Simulation summary

crystal  space group  case  functional  remark  result
Bi4SnTe7  P-3m1, #164  holes  r2SCAN + SOC  The undoped crystal's own electrons and holes change the coefficient by 10 μV/K or more up to 10¹⁹ per cm³ at 300 K, up to 10²⁰ at 600 K and up to 10²⁰ at 900 K, and the second set's often at heavier doping and lower temperature too. Those values, of which some even have their sign reversed, hang on the gap, and on giving electrons and holes the same relaxation time. r2SCAN usually makes a gap too narrow. HSE06 gives these bands a gap of 0.06 eV  Seebeck coefficient α for a doping density of 1e+18/cm³ at 900 K -24 μV K⁻¹; Seebeck coefficient α for a doping density of 1e+19/cm³ at 900 K -16 μV K⁻¹; Seebeck coefficient α for a doping density of 1e+20/cm³ at 900 K 51 μV K⁻¹
WCrPt6  P4/mmm  -  r2SCAN meta-GGA  -  Vzz at the W nucleus 0.61 ×10²¹ V/m²
LaY3(BO3)4  R32  -  GW (G0W0@r2SCAN)  -  calculated minimum direct band gap 7.43 eV; calculated band gap in the presence of spin-orbit coupling 7.36 eV; calculated lowest direct energy gap with spin–orbit effects 7.36 eV
CrGeS3  R-3, #148  -  r2SCAN + SOC  -  orbital magnetic moment of chromium with spins along c -0.017 μ_B; Cr orbital magnetic moment (spin quantization axis along a) -0.015 μ_B
PbCo(PO4)2  C2/m, #12  -  r2SCAN+U  -  mean Bader basin volume V_Bader of Pb 13.5 Å³; mean Bader basin volume V_Bader of Co 9.5 Å³; mean Bader basin volume V_Bader of P 2.9 Å³; mean Bader basin volume V_Bader of O 14.3 Å³
zinc-blende InP  -  Ti in an interstitial position (Ti_i)  DD-RSH-CAM  -  (+4/+3) transition level above the valence band 0.00 eV; (+4/+3) transition level below the conduction band 1.45 eV; (+3/+2) triple donor level above the valence band 0.43 eV; (+3/+2) triple donor level below the conduction band 1.03 eV
Ca6Ga2Ge  Immm  -  r2SCAN meta-GGA  -  ρλ along the worst axis 148 ×10⁻¹⁶ Ω m²
Fr2KZnF6  Fm-3m, #225  -  HSE06 hybrid DFT  -  calculated bandgap energy 0.95 eV
SrTbAuTe3  Cmcm, #63  recoil-free γ-ray resonance absorption by gold-197  r2SCAN+rVV10  -  Mössbauer quadrupole splitting of gold 0.71 mm/s; Vzz at the Au nucleus 6.22 ×10²¹ V/m²; Au quadrupolar asymmetry parameter ηQ 0.66
NbVO5  Pnma, #62  O vacancy (Vac_O), 4a site at x = 0, y = 0, z = 0, growth conditions giving the lowest defect formation energy  r2SCAN with HSE06 band edges  further charges may be stable; The perfect crystal gains by a distortion that a defect or a carrier set off in another calculation, so it is probably unstable at 0 K, and these numbers are for the undistorted form  formation energy at the VBM for charge state +1 -1.32 eV
Ca2Ta2VO8  C2/c, #15  -  r2SCAN + SOC  -  orbital moment of V with magnetisation in the [−0.38 0 1] direction -0.048 μ_B
BaIr2Ge2  Fddd, #70  -  r2SCAN meta-GGA  -  Vzz at the Ir nucleus -9.97 ×10²¹ V/m²; Ir quadrupolar asymmetry parameter ηQ 0.77
Pt2Cu3Zn3  Pmmm, #47  -  r2SCAN meta-GGA  -  Vzz at the Pt nucleus 6.39 ×10²¹ V/m²; Pt quadrupolar asymmetry parameter ηQ 0.95
Co2RuGaC  P4/mmm, #123  -  r2SCAN + SOC  -  orbital magnetic moment of cobalt with spins along c 0.013 μ_B
SbI3 on PbFI  -  -  r2SCAN+rVV10 with HSE06 band edges  this method failed a lab check: barrier for holes  valence-band offset (bottom layer minus the top layer) -0.434 eV
BaSnS2  Pm, #6  -  r2SCAN+rVV10  -  rms displacement u_rms of Ba along [100] at T = 298 K 0.099 Å; √⟨u_b²⟩ of Ba at 298 K 0.094 Å; rms displacement of Ba along c at 298 K 0.110 Å; rms displacement u_rms of Sn along [100] at T = 298 K 0.128 Å; √⟨u_b²⟩ of Sn at 298 K 0.116 Å; rms displacement of Sn along c at 298 K 0.104 Å